Zr4V3CrAs4 in Pmmm, no. 47, (1 1 0) surface by r2SCAN -> surface energy 1.56 J/m2
manganese(II) molybdate in I41md, no. 109, (1 1 0) surface by r2SCAN (remark: perhaps lowered by a distortion) -> surface energy 0.49 J/m2